DFT results

Crystal & Case & Theory & Result \\
\hline
Ca-Nb co-doped m-ZrO$_{2}$ (P21/c), 6.25 cat% Ca and 12.5 cat% Nb & zero stress, one Zr$_{26}$Nb$_{4}$Ca$_{2}$O$_{64}$ special quasirandom structure (SQS) & r2SCAN+rVV10 & effective coordination of Nb atoms 6.2; mean Nb bond length 2.030 Å; effective coordination of Zr atoms 6.7; mean Zr bond length 2.140 Å; effective coordination of Ca atoms 6.8; mean Ca bond length 2.294 Å \\
Sr-Nb co-doped m-ZrO$_{2}$ (P21/c), 6.25 cat% Sr and 12.5 cat% Nb & zero stress, one Zr$_{26}$Nb$_{4}$Sr$_{2}$O$_{64}$ special quasirandom structure (SQS) & r2SCAN+rVV10 & effective coordination of Nb atoms 6.2; mean Nb bond length 2.031 Å; effective coordination of Zr atoms 6.7; mean Zr bond length 2.142 Å; effective coordination of Sr atoms 6.8; mean Sr bond length 2.384 Å \\